Within transition-state theory on optB88-vdW//r²SCAN+rVV10, the reaction O-H* + Ru(tmm)(CO)3 → O-Ru(CO)3(tmm·H)* (Ru(tmm)(CO)3 = tricarbonyl(trimethylenemethane)ruthenium) at a full inhibitor layer of 1,3-diisopropylimidazol-2-ylidene (bound by IiPr + H* → C9H17N2*; 0.7 per nm²) on methylated amorphous SiO2 (a model of SiOCH), with 2.8 Si-CH3 and 1.4 OH per nm² (1.45 nm² cell, gas at 10 Pa) (remark: not checked against measurements; one patch of a glass that a learned potential made; the slab may have a lower form; with estimated vibrations) is found to have a common logarithm of the forward reaction rate coefficient (per second, from the adsorbed state) at 250 °C of -12.1.

The reaction Ru(EtCp)2 → C14H17Ru* + H* (by C-H scission; Ru(EtCp)2 = bis(ethylcyclopentadienyl)ruthenium) at a full inhibitor layer of acetone (bound by acetone → C3H5O* + ½ H2; 4.4 per nm²), less one molecule per cell, on Ru(0001) (clean surface) (lateral cell area 1.57 nm², under 10 Pa of gas) was studied in transition-state theory on optB88-vdW//r²SCAN+rVV10 (remark: not checked against measurements; an unconfirmed saddle; the inhibitors move aside, over an unknown barrier; with estimated vibrations), where its activation energy of the reaction from the adsorbed state, from the local Arrhenius slope at 250 °C equals 0.70 eV, its common logarithm of the forward reaction rate coefficient (per second, from the adsorbed state) at 250 °C equals 6.1, its common logarithm of the rate coefficient for the reverse process (per second) at 250 °C equals 9.7 and its log10 of the probability of reaction per gas-surface collision at 250 °C equals -0.3.

The reaction Hf(NMe2)4 → C8H23HfN4* + H* (by C-H scission; Hf(NMe2)4 = tetrakis(dimethylamido)hafnium) at a full inhibitor layer of pentanenitrile (bound by BuCN → C5H8N* + ½ H2; 2.7 per nm²), less one molecule per cell, on bare W(110) (1.48 nm² cell, gas at 10 Pa) was studied in transition-state theory on optB88-vdW//r²SCAN+rVV10 (remark: not checked against measurements; an unconfirmed saddle; other bonds change too; with estimated vibrations), where its common logarithm of the rate coefficient for the reverse process (per second) at 250 °C equals 0.9.

Within transition-state theory on optB88-vdW//r²SCAN+rVV10, the reaction HfCp(NMe2)3 → Hf(C5H5)(NMe2)2* + NMe2* (HfCp(NMe2)3 = (cyclopentadienyl)tris(dimethylamido)hafnium) on m-HfO₂(1̄11) with surface hydroxyls present as bridging OH (2.3 nm⁻²) and terminal OH (2.3 nm⁻²) (lateral cell area 1.31 nm², under 10 Pa of gas) (remark: r2SCAN+rVV10 missed its lab check on sticking probabilities; with estimated vibrations) is found to have a common logarithm of the forward reaction rate coefficient (per second, from the adsorbed state) at 250 °C of 9.7.

The reaction Hf(NMe2)4 → HfC6H18N3* + C2H6N* (Hf(NMe2)4 = tetrakis(dimethylamido)hafnium) at a full inhibitor layer of aniline (bound by aniline → C6H6N* + ½ H2; 3.9 per nm²), less one molecule per cell, on Mo(110)-(2×1)-O (0.5 ML, threefold hollow sites) (1.82 nm² of surface per supercell) was studied in optB88-vdW//r²SCAN+rVV10 (remark: not checked against measurements; the inhibitors move aside, over an unknown barrier), where its reaction energy from the separated reactants to the adsorbed products equals -0.10 eV.

Within transition-state theory on optB88-vdW//r²SCAN+rVV10, dicarbonyl(cyclopentadienyl)(ethyl)ruthenium adsorbed on a full inhibitor layer of aniline (bound by aniline → C6H6N* + ½ H2; 5.4 per nm²) on Cu(111) (clean surface) (1.48 nm² of surface per supercell) (remark: not checked against measurements; with estimated vibrations) is found to have a common logarithm of k_des in s⁻¹ for the molecularly adsorbed species leaving intact at 150 °C of 11.8 and a common logarithm of k_des in s⁻¹ for the molecularly adsorbed species leaving intact at 250 °C of 13.0.

Within transition-state theory on HSE06-D3(BJ)//r²SCAN+rVV10, the reaction Mo(C6H6)2 → C12H11Mo* + H* (by C-H scission, and then H2O leaves to the gas, taking the surface's OH with it) on amorphous MoO3 with 4.1 OH per nm² (a model of molybdenum's native oxide) (1.46 nm² cell, gas at 10 Pa) (remark: r2SCAN+rVV10 missed its lab check on sticking probabilities; a higher saddle may lie on the way; a lower path may exist; a structure isn't fully relaxed; an upper limit; its electronic state is in doubt; one patch of a glass that a learned potential made; other bonds change too; the path was followed in a higher electronic state) is found to have a log10 of the net rate per site in s⁻¹ at 150 °C, for this reaction in the absence of competing ones of 3.0, a log10 of the net rate per site in s⁻¹ at 250 °C, for this reaction in the absence of competing ones of 4.1, a log10 of the net rate per site in s⁻¹ at 350 °C, for this reaction in the absence of competing ones of 4.1 and a log10 of the net rate per site in s⁻¹ at 450 °C, for this reaction in the absence of competing ones of 4.1.

Within transition-state theory on rev-vdW-DF2//r²SCAN+rVV10, the reaction [C2H6N]* + Ru(cymene)(chd) → [C2H6N]Ru(cymene)* + chd (Ru(cymene)(chd) = (1,3-cyclohexadiene)(p-cymene)ruthenium) at a full inhibitor layer of bis(dimethylamino)dimethylsilane (bound by SiMe2(NMe2)2 → SiC4H12N* + C2H6N*; 1.1 per nm²) on bare (100) face of TiN (lateral cell area 1.78 nm², under 10 Pa of gas) (remark: not checked against measurements; a spectator ligand has slipped on or left its metal; from a constrained structure, not a true saddle; with estimated vibrations) is found to have a log10 of the net rate per site in s⁻¹ at 150 °C, for this reaction in the absence of competing ones of -29.0, a log10 of the net rate per site in s⁻¹ at 250 °C, for this reaction in the absence of competing ones of -24.0 and a log10 of the net rate per site in s⁻¹ at 350 °C, for this reaction in the absence of competing ones of -20.5.

The reaction [C2H4S2]H* + Hf(NMe2)4 → [C2H4S2]Hf(NMe2)3* + HNMe2 (Hf(NMe2)4 = tetrakis(dimethylamido)hafnium) at a full inhibitor layer of 1,2-ethanedithiol (bound by ethanedithiol + NH2* → C2H5S2* + NH3; 3.4 per nm²), less one molecule per cell, on amorphous Si₃N₄ with surface densities of 4.3 NH₂ and 4.3 NH per nm² (lateral cell area 1.16 nm², under 10 Pa of gas) was studied in transition-state theory on HSE06-D3(BJ)//r²SCAN+rVV10 (remark: not checked against measurements; its edge-sharing tetrahedra may be unusually reactive; one patch of a glass that a learned potential made; the reference layer relaxed to a lower form; the slab has a lower form; with estimated vibrations), where its activation energy of the reaction from the adsorbed state, from the local Arrhenius slope at 250 °C equals 0.26 eV, its common logarithm of the forward reaction rate coefficient (per second, from the adsorbed state) at 250 °C equals 10.6, its common logarithm of the rate coefficient for the reverse process (per second) at 250 °C equals 7.1 and its log10 of the probability of reaction per gas-surface collision at 250 °C equals -0.7.